{"compound": "AuCu4In", "space_group": "F-43m", "system": "neutral Cu vacancy, 24-atom cell, from the pure elements", "method": "MACE-MPA-0 (machine-learned potential)", "formation energy E_f [eV]": 0.59}
{"compound": "Ag-Cu compound Ag5Cu4", "space_group": "Fmm2", "method": "EAM (force field)", "G_VRH [GPa]": 43.16, "E_VRH [GPa]": 116.9, "Poisson's ratio (Voigt–Reuss–Hill average)": 0.354, "polycrystalline longitudinal sound velocity [km/s]": 4.399, "v_t (polycrystal) [km/s]": 2.089, "Debye temperature from elastic constants [K]": 285.0}
{"compound": "Y-Pt-Al compound YPt2Al3", "space_group": "P6/mmm", "system": "cadmium-on-aluminum substitution, 1 of 18 replaced", "method": "DFT (PBEsol)", "density of states within about 0.4 eV of the Fermi energy [states/eV per atom]": 0.403}
{"compound": "scandium sulfide (Sc2S)", "space_group": "P4/nmm", "system": "neutral interstitial oxygen atom, periodic cell with 24 atoms", "method": "HSE06 hybrid DFT", "density of states within about 0.4 eV of the Fermi energy [states/eV per atom]": 0.559}
{"compound": "Pt2PdAl", "space_group": "P4/mbm", "system": "Co substituting for Pt, 1 in 16", "method": "PET-OMat-S (machine-learned potential)", "substitutional energy [eV]": 0.79}
{"compound": "PbO2", "space_group": "Pnma", "method": "rVV10", "remark": "doubtful: the average over energy may be far from the value at the Fermi level itself, and can even change the other way", "density of states within about 0.4 eV of the Fermi energy [states/eV per atom]": 0.553}
{"compound": "Cr-Ru compound CrRu3", "space_group": "P63/mmc", "system": "(0001)-oriented surface, 6.3 Å thick", "method": "DFT (PBEsol)", "total magnetic moment per atom [μ_B/atom]": 0.19}
{"compound": "Cr-Cu compound CrCu8", "space_group": "I4/mmm", "system": "(001)-oriented surface, 5.4 Å thick", "method": "DFT (PBEsol)", "remark": "doubtful", "density of states within about 0.2 eV of the Fermi energy [states/eV per atom]": 0.405}
{"compound": "In4Al19GeAs4Sb20", "space_group": "P3m1", "method": "sX-LDA", "remark": "doubtful", "largest local spin magnetic moment μ_spin [Bohr magnetons]": 0.000}
{"compound": "CdZrF6", "space_group": "Fm-3m", "system": "(001) surface, 16.9 Å film", "method": "HSEsol", "calculated minimum direct energy gap [eV]": 7.769}
{"compound": "yttrium scandium aluminum nitride (Y3Sc4AlN8)", "space_group": "P2", "system": "neutral vacant nitrogen site (next to 1 Al, 4 Sc and 1 Y), 32-atom simulation cell, with respect to the elemental phases", "method": "WC", "remark": "doubtful: it includes the strain energy of another functional's geometry", "formation energy E_f [eV]": 3.63}
{"compound": "Ti-V-Bi compound Ti4VBi2", "space_group": "I4/mcm", "method": "DFT (PBEsol)", "formation enthalpy [eV/atom]": -0.22}
{"compound": "MgZnGeSiAs4", "space_group": "I-4", "method": "WC", "average volume per atom [A^3/atom]": 23.5}
{"compound": "mercury phosphide (HgP2)", "space_group": "P43212", "system": "(001)-oriented surface, 9.8 Å thick", "method": "vdW-DF", "IP [eV]": 4.55}
{"compound": "Ir-Co-Zn compound Ir2CoZn", "space_group": "Cm", "system": "indium-on-zinc substitution, 1 of 9 replaced", "method": "DFT (PBEsol)", "a-axis lattice constant [Å]": 4.679, "lattice constant b [Å]": 2.703, "lattice parameter c [Å]": 8.535, "mean distance between the dopant and its 12 nearest neighbours [Å]": 2.737, "change in average atomic volume [%]": 1.232}
{"compound": "rubidium lithium cadmium sulfide (RbLiCdS2)", "space_group": "C2/m", "method": "r2SCAN meta-GGA", "calculated band-gap energy [eV]": 2.39}
{"compound": "Mg-Ir-Pt-Al compound Mg4IrPtAl2", "space_group": "P-6m2", "system": "zinc-on-platinum substitution, 1 of 4 replaced", "method": "HSE12", "remark": "doubtful", "density of states within about 0.4 eV of the Fermi energy [states/eV per atom]": 0.256}
{"compound": "LaZnC", "space_group": "C2/m", "system": "Al substituting for Zn, 1 in 8", "method": "DFT (PBEsol)", "density of states within about 0.4 eV of the Fermi energy [states/eV per atom]": 0.654}
{"compound": "In2SnGeTe4", "space_group": "P2/m", "system": "bismuth-on-tellurium substitution (next to 2 Ge, 3 In and 1 Sn), 4.17% Bi doping", "method": "mBEEF", "density of states within about 0.4 eV of the Fermi energy [states/eV per atom]": 0.393}
{"compound": "magnesium zinc oxide (Mg2ZnO3)", "space_group": "Ama2", "system": "(010)-oriented surface, 11.9 Å thick", "method": "MS1", "IP [eV]": 5.58}
{"compound": "Mg-Bi compound Mg8Bi", "space_group": "I4/mmm", "system": "(101)-oriented surface, 12.1 Å thick", "method": "HSEsol+SOC", "density of states within about 0.2 eV of the Fermi energy [states/eV per atom]": 0.416}
{"compound": "copper(II) chromite", "space_group": "Fd-3m", "system": "neutral vacant copper site, periodic cell with 28 atoms", "method": "HSE06 hybrid DFT", "remark": "doubtful", "total spin magnetic moment of the cell [Bohr magnetons]": 19, "largest local spin magnetic moment μ_spin [Bohr magnetons]": 2.823}
{"compound": "PdNb2S4Se2", "space_group": "C2/m", "method": "HSE06+D3(BJ)", "calculated band-gap energy [eV]": 0.00}
{"compound": "iron bismuth tin oxide (FeBi2SnO6)", "space_group": "P21/c", "system": "(010)-oriented surface, 6.0 Å thick", "method": "HSE12s", "conduction band minimum below the vacuum level [eV]": 2.87}